{"formula": "bare Ru(0001)", "case": "band of the bend of CH bonded to two C and O (2 modes per cell) at the reacting site after the step AlMe2(OiPr) → AlMe(OiPr)* + Me*, 1.0 nm² cell", "xc": "r²SCAN+rVV10", "remark": "such values missed their lab check in r2SCAN+rVV10; the product may have lower forms", "lowest harmonic frequency in the band [cm-1]": 1338, "ν̃_harm of the band's highest-wavenumber component [cm-1]": 1345}
{"formula": "reaction Rh(hfac)(CO)2(g) + 5/2 O2(g) → Rh(s) + 5/2 CF2O(g) + 2 CO2(g) + 5/2 CO(g) + HF(g)", "case": "hfac: hexafluoroacetylacetonate", "xc": "r²SCAN+rVV10//rev-vdW-DF2", "remark": "this method missed its lab check, putting depositions too far uphill", "reaction energy without zero-point or thermal corrections [eV]": -8.00, "free energy change of the reaction at 200 °C, 1 bar of each gas [eV]": -11.54, "free energy change of the reaction at 300 °C, 1 bar of each gas [eV]": -12.22, "free energy change of the reaction at 400 °C, 1 bar of each gas [eV]": -12.90}
{"formula": "OH⁻-induced Si–H bond rupture in SiH(SiH3)(OH)-H (a molecular model of silicon) in aqueous media", "case": "1 M etchant, 3 more waters treated explicitly, associative channel", "xc": "ωB97M-V/SMD//B3LYP-D4", "remark": "this method missed its lab check; in ωB97M-V/SMD it lies below a neighboring minimum, so is no barrier from that side", "TS3 free energy referenced to the free reactants (H transfer, 25 °C) [kJ/mol]": 11.9}
{"formula": "ferroelectric LiNbO3", "sg": "R3c", "case": "interstitial Pt", "xc": "r2SCAN meta-GGA", "Bader charge on Pt for defect charge state q = -2 [e]": -0.19}
{"formula": "uncoated AlN(10-10) substrate", "case": "ordered monolayer of the thiol C12H10S (R-SH → RS* + H*, R = biphenyl-4-yl, H* on a surface anion), coverage 2.59 molecules nm⁻², 2 per surface cell", "xc": "rev-vdW-DF2", "remark": "this kind of calculation missed its lab check; such changes were mostly too negative", "work function shift relative to the uncoated surface, from the vacuum potential step in the absence of band bending [eV]": -0.50}
{"formula": "GaAs (F-43m) with 6.25% of the As atoms replaced by Sn (1.4×10²¹ cm⁻³)", "case": "neutral dopants in a periodic supercell, undoped r2SCAN lattice parameters, without SOC", "xc": "HSE06 on r²SCAN geometries", "remark": "not checked against measurements", "fraction of spectral weight remaining in the unfolded band at the Fermi surface (FS) [%]": 60, "fraction of the band's weight on tin at the Fermi surface [%]": 18, "fraction of the band on the replaced host atom prior to doping, at the Fermi surface [%]": 4.4}
{"formula": "α-Al2O3", "sg": "R-3c", "case": "Si on Al's site next to a vacancy of Al, charge -1, spin 1/2, about C1 symmetry, nucleus: Si with 6 O at 1.75 to 1.88 Å, part of the defect, 7.92 Å from the atom with the most spin", "xc": "PBEsol on HSE06 geometries", "spin-up minus spin-down electron count in the atom's Voronoi cell [electrons]": 0.000}
{"formula": "β-Si3N4(0001) with 6.0 NH2 and 6.0 NH per nm², after adding 2.7 HCl per nm²", "case": "one impact of a neutral 25 eV Ar atom, incident along the normal, on a line that passes 1.67 Å from Cl 1.9 Å above the top and 1.51 Å from H 0.5 Å above the top, slab at 0 K, depths below the host's highest atom, negative above it", "xc": "r²SCAN molecular dynamics", "remark": "one trajectory, not a mean", "net potential-energy increase ΔE_p after 201.1 fs [eV]": 6.87, "net potential-energy increase ΔE_p after 241.1 fs [eV]": 7.10, "net potential-energy increase ΔE_p after 362 fs [eV]": 5.23}
{"formula": "divanadium nitride", "sg": "P-31m, No. 162", "case": "B_i, energetically most favorable site, B supplied by B2H6 precursor, H2 given off", "xc": "RPBE on rescaled r²SCAN geometries", "remark": "not checked against measurements; the lowest interstitial has a host atom off its site, which may take a high barrier to reach; in the undisturbed crystal it would dissolve less, bind to vacancies more strongly and perhaps move faster", "heat of solution without zero-point correction [eV]": 0.75, "heat of solution with the ZPE correction calculated in r2SCAN [eV]": 0.46}
{"formula": "fluorinated monoclinic HfO2(-111) with 18.3 × 10¹⁴ F atoms/cm²", "case": "one impact of a neutral 25 eV Kr atom, θ_i = 0°, b = 1.14 Å from F at +1.0 Å and 1.30 Å from Hf at −0.5 Å relative to the top, T_slab = 0 K", "xc": "r²SCAN molecular dynamics", "remark": "the total energy wasn't well conserved; one trajectory, not a mean", "kinetic energy of all atoms neither sputtered nor reflected at the end of the run (317 fs) [eV]": 7.41, "potential energy change at the end of the simulation (317 fs) [eV]": 8.16, "energy lost to the surrounding solid (modeled as damping) by the end of the simulation at 317 fs [eV]": 6.60}
{"formula": "non-crystalline Ga-Zn oxide of metal composition Ga:Zn = 2:1", "case": "Ga atom (neighbours O at 1.83, 1.85 and 1.86 Å; H at 1.59 Å; nearest metal Ga at 2.87 Å; 1.59 Å from the defect) at an O vacancy holding two H (charge +2; as one H on metal and a hydroxyl; the missing O was bonded to 2 Ga and 1 Zn; nearest metals Ga at 1.7 Å, Zn at 2.0 Å, Ga at 2.5 Å, Zn at 2.9 Å and Ga at 3.1 Å)", "xc": "r2SCAN meta-GGA", "remark": "such values missed their lab check; a learned potential made the glass; includes a lasting rearrangement of the glass; the sign means little, as η is near 1", "⁷¹Ga quadrupolar coupling constant C_Q [MHz]": 9.9, "EFG tensor asymmetry": 0.90}
{"formula": "LaF3(0001) surface", "case": "ligand transfer F* + SiCl3(CH3) → Cl* + SiFCl2(CH3), which hands Cl to a top La atom (originally bonded to 9 F), cell area 1.33 nm²", "xc": "transition-state theory on rev-vdW-DF2//r²SCAN+rVV10", "remark": "r2SCAN+rVV10 missed its lab check on barriers; other bonds change too", "log10 of the rate in s⁻¹ at which a free site reacts over the barrier with the gas at 1 Torr, 150 °C": 1.9, "log10 of the rate in s⁻¹ at which a free site reacts over the barrier with the gas at 1 Torr, 250 °C": 1.6, "log10 of the rate in s⁻¹ at which a free site reacts over the barrier with the gas at 1 Torr, 350 °C": 1.5}
{"formula": "RhF6 adsorbed on a MnP-type RhSi(011) slab (axes b < a < c), Si-terminated and precovered with 7.6 I per nm²", "case": "A = 1.58 nm²", "xc": "rev-vdW-DF2", "remark": "this method missed its lab check on clean surfaces; the layer rearranges into a higher form than its reference, and a lower one may exist; it may split as it lands", "change in E_ads with respect to the pristine surface (positive = less strongly bound) [eV]": 1.82}
{"formula": "layer of atomically adsorbed F on the Si-terminated PtSi(011) face", "case": "b shortest, c longest axis, F at 5.1 atoms/nm²", "xc": "rev-vdW-DF2", "remark": "this method missed its lab check on pure metals", "reaction energy per F atom for HF(g) → F* + ½ H2(g), negative if exothermic [eV]": -1.81}
{"formula": "monoclinic zirconia", "case": "Mg_Zr, total spin moment of 1 μB in the +1 charge state and 0 μB in the 0 charge state", "xc": "HSE06 hybrid DFT", "remark": "the same atoms are lower as another defect; the host also self-traps holes; from an extrapolated curve; such barriers missed their lab check, and real ones can be far lower", "classical barrier for hole capture at charge state 0 (configuration-coordinate diagram) [eV]": 0.03, "activation barrier for capture of a hole at charge 0, Marcus model [eV]": 0.06}
{"formula": "amorphous In-Ga-Zn-O (In:Ga:Zn = 2:3:1)", "case": "O atom (neighbours Ga at 1.82 Å (which has 4 O), In at 2.05 Å (5 O), In at 2.15 Å (6 O); 1.91 Å from the defect) at an O vacancy (charge +2; the missing O was bonded to 2 In, 1 Ga and 1 Zn; nearest metals In at 2.3 Å, In at 2.6 Å, Zn at 2.7 Å, Ga at 2.7 Å and In at 3.4 Å), convolved with a 1 eV broadening function, energies calibrated on the observed peak of ZnO", "xc": "r²SCAN with half a core hole", "remark": "such values missed their lab check; a learned potential made the glass", "O K-edge absorption onset at a cross section of 0.25 Mb [eV]": 531.72, "centre of gravity of the oxygen K-edge X-ray absorption spectrum over 528–548 eV [eV]": 538.81, "oxygen K-edge absorption peak energy (1st of 4 peaks) [eV]": 533.5, "photon energy of O K-edge absorption peak 2 of 4 [eV]": 535.4, "energy of the 3rd of 4 peaks in the O K-edge XAS spectrum [eV]": 538.4, "O K-edge XAS peak position (4th of 4 peaks) [eV]": 539.9}
{"formula": "solid Ga(CNtBu)(tBu)3", "case": "P21/c phase, molecular solid, 8 formula units in each primitive cell", "xc": "r²SCAN-D4//rev-vdW-DF2", "remark": "the same calculation in rev-vdW-DF2 missed its lab check on differences between like compounds", "sublimation energy excluding zero-point and thermal contributions [kJ/mol]": 103.5, "enthalpy of sublimation at 298 K, estimated as the static sublimation energy minus 2RT [kJ/mol]": 98.5, "D4 London dispersion contribution to the sublimation energy (no vibrations) [kJ/mol]": 67.0}
{"formula": "ZnO (P63mc) with Ge on 2.78% of the Zn sites (1.2×10²¹ cm⁻³)", "case": "periodic array of neutral dopants, at the undoped r2SCAN lattice, site symmetry 3m, no spin-orbit coupling", "xc": "r2SCAN meta-GGA", "remark": "the same calculation in HSE06 missed its lab check; another form is close in energy, and other methods may prefer it", "calculated ΔE_g on doping (host-like band edges) [eV]": -0.189}
{"formula": "perovskite KTaO3", "case": "(110) film at +2% biaxial strain, space group Cmm2, pseudocubic axes a ≤ b", "xc": "DFT-LDA", "remark": "the same calculation in PBEsol on the r2SCAN+rVV10 structure missed its lab check", "high-frequency dielectric constant along a": 5.44, "high-frequency dielectric constant along b": 5.44, "optical-frequency dielectric constant for E ∥ c": 5.15}
{"formula": "amorphous-phase InGaZnO4", "case": "Ga atom (bonded to 4 O; 2.94 Å from the defect) at an O vacancy holding one H (charge -1; as H on metal; the missing O was bonded to 1 In, 1 Ga and 1 Zn; nearest metals Zn at 1.7 Å, In at 1.9 Å, Ga at 2.3 Å, Ga at 2.6 Å and Ga at 3.1 Å)", "xc": "HSE06 on r²SCAN geometries", "remark": "such values missed their lab check; a learned potential made the glass; it may ionize in a larger cell; metals trap two of the electrons, and in HSE06 such forms are almost never as stable as charge +1", "⁷¹Ga quadrupolar coupling constant C_Q [MHz]": -14.0}
{"formula": "BP (F-43m) with 3.12% of the P atoms replaced by S (1.3×10²¹ cm⁻³)", "case": "neutral dopants in a periodic supercell, undoped r2SCAN lattice parameters, without SOC", "xc": "TASK on r²SCAN geometries", "remark": "not checked against measurements", "shift of the valence band maximum on doping, referenced to the host atomic cores [eV]": -0.089, "spectral weight retained by the valence band edge [%]": 99, "projection of the VBM state onto S [%]": 1.2, "conduction-band shift ΔE_c relative to the undoped crystal, aligned at the host cores [eV]": -0.097, "remaining spectral weight at the bottom of the conduction band [%]": 98, "atom-projected weight of S at the conduction band edge E_C [%]": 4.3}
{"formula": "an extra Zr atom in amorphous HfO2", "case": "charge +3, Fermi level at mid-gap, mean over cells' lowest sites", "xc": "r²SCAN+rVV10 on r²SCAN geometries", "remark": "not checked against measurements; a learned potential made the glass; charge or spin leaves the guest in some cells", "solution energy with respect to elemental bulk Zr [eV]": -3.19, "solution energy relative to a free Zr atom [eV]": -9.15}
{"formula": "single Ni adatom at a close-packed step of fcc Co(100)", "xc": "transition-state theory on RPBE", "remark": "the same calculation in r2SCAN+rVV10 missed its lab check on barriers", "hop frequency per pathway along the bottom of the step at 25 °C [s⁻¹]": 3.2e+07, "hop frequency per pathway along the bottom of the step at 100 °C [s⁻¹]": 3.4e+08, "hop frequency per pathway along the bottom of the step at 250 °C [s⁻¹]": 4.9e+09, "hop frequency per pathway along the bottom of the step at 400 °C [s⁻¹]": 2.2e+10}
{"formula": "Zn-substituted InAlP2 (P-4m2, 12.5% of the In sublattice, dopant concentration 1.4×10²¹ cm⁻³)", "case": "neutral dopants arranged periodically in an ordered alloy, fixed undoped r2SCAN cell, without spin-orbit interaction", "xc": "r2SCAN meta-GGA", "remark": "the same calculation in HSE06 missed its lab check", "calculated ΔE_g on doping (host-like band edges) [eV]": 0.001}
{"formula": "rhombohedral lanthanum aluminate", "case": "(H_i + H_i) complex, charge +2, atom: O with 1 H at 0.98 Å, 2 Al at 1.96 to 2.03 Å and 4 La at 2.59 to 3.03 Å, 1.0 Å from the defect", "xc": "PBEsol ΔSCF on r²SCAN geometries", "remark": "such values missed their lab check", "E_B(O 1s) − E_B(O 1s, perfect crystal) [eV]": 2.41}
{"formula": "adsorbate-free GaN(10-10)", "case": "band of the skeletal bend at N bonded to two C and two Ga (mixed with the skeletal bend at Ga bonded to four N; the lower in wavenumber of 2 such; one mode per cell) at the reacting site after the step Hf(NMe2)4 → Hf(NMe2)3* + NMe2*, simulation cell of 1.0 nm²", "xc": "rev-vdW-DF2", "remark": "the product may have lower forms", "band position (harmonic approximation) [cm-1]": 402}
{"formula": "bare Ir(111)", "case": "adsorbed product of the step W(CO)6 → W(CO)5* + CO*, coverage 0.98 per nm²", "xc": "r²SCAN on r²SCAN+rVV10 geometries", "remark": "the product may have lower forms", "work function with the adsorbate present [eV]": 5.82}
{"formula": "an O vacancy holding one H in amorphous In-W-Zn oxide (In:W:Zn = 3:1:2)", "xc": "HSE06 hybrid DFT", "remark": "a learned potential made the glass; not checked against measurements; leaves out levels buried in the valence band", "standard deviation among sites of the filled Kohn-Sham defect level, charge state -1 [eV]": 0.34}
{"formula": "4H-silicon carbide", "sg": "P63mc, No. 186", "case": "Ag_Si, 4H polytype, charge 0, spin 3/2, on the hexagonal site of Si, about C3v symmetry, nucleus: Ag with 4 C at 2.14 to 2.15 Å, part of the defect and with the most spin", "xc": "HSE06 hybrid DFT", "remark": "transition-metal guests' couplings missed their lab check; the orbital term is left out, and may be large", "b(¹⁰⁷Ag) (A∥ = a + 2b) [MHz]": -0.01}
{"formula": "In_P in single-layer phosphorene without substrate", "xc": "HSE06 hybrid DFT", "remark": "a charge is only barely stable; such values missed their lab check", "(1-/0) defect level above the top of the valence band [eV]": 1.58, "(1-/0) defect level below the bottom of the conduction band [eV]": 0.02, "charge-state transition energy E(0/-1) on the absolute vacuum scale [eV]": -3.88}
{"formula": "the gas-phase ligand exchange RuF5 + Al(C2H5)3 → Ru(C2H5)F4 + Al(C2H5)2F", "xc": "ωB97X-D3(BJ)", "remark": "spin-contaminated", "transition-state entropy at 298 K and 1 bar (relative to the separated reactants, quartet path) [J/(mol K)]": -162.9, "zero-point contribution to the transition-state enthalpy (relative to the separated reactants, quartet path) [kJ/mol]": -1.1}
{"formula": "tungsten", "sg": "Im-3m, No. 229", "case": "ordered alloy formed by replacing 1 out of every 16 W atoms with Bi, neutral W15Bi supercell, space group Pm-3m", "xc": "RPBE", "mean a-axis lattice parameter in terms of the host cell [Å]": 3.223}